{"formula": "Mg2ZnCdO4", "sg": "P-1, no. 2", "xc": "SevenNet-0 (machine-learned potential)", "atomic volume [Å³/atom]": 10.8}